Calculated properties

crystal; case; theory; result; lab value
orthorhombic BaBr2; geometry optimized at the r²SCAN+rVV10 level; r2SCANh; theoretical band gap Eg 5.37 eV; -
perovskite EuMnO3; -; B3LYP; "spin moment per Eu atom 5.88 Bohr magnetons; spin moment per Mn atom 3.27 Bohr magnetons"; -
sigma-phase Ta2Al; -; vdW-DF-cx; volume per atom 16.8 A^3/atom; -
NaCl; structure relaxed at the r²SCAN level; r2SCANh; theoretical band gap Eg 6.68 eV; band gap 9.0 eV (approximate, optical absorption)